Computed values

Sr2Ag(BO3)2 [C2/m] by r2SCAN meta-GGA -> average Bader volume per Ag atom 16.0 Å^3, average Bader volume per Sr atom 16.4 Å^3, average Bader volume per B atom 1.6 Å^3, average Bader volume per O atom 14.5 Å^3
Ba₄OSe₂S [Imma] by r²SCAN+rVV10 -> C11 68.0 GPa, C12 38.4 GPa, C13 25.6 GPa, C22 77.7 GPa, C23 19.3 GPa, C33 105 GPa
Sc₅Zr₅Ge₆ [Amm2] by r2SCAN meta-GGA -> germanium 4p occupation number per atom 3.2, barycentre of the filled part of the Ge 4p band referenced to the Fermi energy -2.73 eV
Ba₄Bi₂As [C2/m] by r²SCAN+rVV10 -> mean Bader charge on barium atoms 1.23 e, mean Bader charge on bismuth atoms -1.56 e, mean Bader charge on arsenic atoms -1.80 e
NdRu₂Si₂ [I4/mmm] by r2SCAN meta-GGA -> ε_1 at 633 nm 4.9, ε″(633 nm) 17
K3CaNi2F9 [P-3m1] by r²SCAN+U -> potassium 3p occupation number per atom 6.0, normalized first moment of the occupied K 3p projected density of states about the VBM -10.85 eV, nickel 3d occupation number per atom 8.1, normalized first moment of the occupied Ni 3d projected density of states about the VBM -1.34 eV, fluorine 2p occupation number per atom 5.8, normalized first moment of the occupied F 2p projected density of states about the VBM -2.44 eV
cesium silver bismuth iodide double perovskite by r²SCAN+rVV10 shifted to the HSE06 gap -> n_∞ 2.44, electronic contribution to the dielectric constant 5.94, optical constant n at 589 nm 2.91, direct-transition absorption onset at α = 1 × 10⁴ cm⁻¹ 2.40 eV, calculated absorption onset relative to the band gap 1.01 eV, direct-transition absorption onset at α = 10 × 10⁴ cm⁻¹ 2.50 eV
C₁₆H₂₁ClNRu [P1̄] by HSE06 hybrid DFT -> calculated band gap E_g 2.07 eV
Cs₃CePa₃Se₈ [R3̄m] by r²SCAN+rVV10 -> average Bader volume per Cs atom 38.5 Å^3, average Bader volume per Ce atom 21.4 Å^3, average Bader volume per Pa atom 22.5 Å^3, average Bader volume per Se atom 37.9 Å^3
BaIn [I4/mmm] by r2SCAN meta-GGA -> unscreened plasma energy of the conduction electrons 2.77 eV, minimum principal-axis bare plasma energy ħω_p,min 2.01 eV, lowest-energy plasmon 9.42 eV, localized surface plasmon resonance quality factor −ε_1/ε_2 at 633 nm 0.36, solar absorptance at zero transmittance 47 %, visible light transmission (VLT) through a 10 nm film 39 %
Ca₃Pd₅Zn₂ [P4/mbm] by r2SCAN meta-GGA -> mean Bader charge on calcium atoms 1.38 e, mean Bader charge on palladium atoms -0.90 e, mean Bader charge on zinc atoms 0.17 e
Ti6RhGa [Amm2] by r2SCAN meta-GGA -> gallium 4p occupation number per atom 2.9, barycentre of the filled part of the Ga 4p band referenced to the Fermi energy -2.50 eV